{"formula": "rhombohedral ScCu4P2", "sg": "R-3m, No. 166", "case": "(11-20) facet, 9.8 Å film", "xc": "r²SCAN+rVV10", "work function [eV]": 4.50}
{"formula": "orthorhombic Cu2In", "sg": "Cmcm, No. 63", "case": "(001) facet, 8.5 Å film", "xc": "DFT (PBEsol)", "work function [eV]": 4.49}